First-principles data

| Crystal | Symmetry | Functional | Energy of mixing ΔE_mix (reference states: BaAl2B2O7 and BaSc2B2O7, both in space group R32) [meV/atom] |
|---|---|---|---|
| BaScAlB2O7 | #146 | optB88-vdW | 3.395 |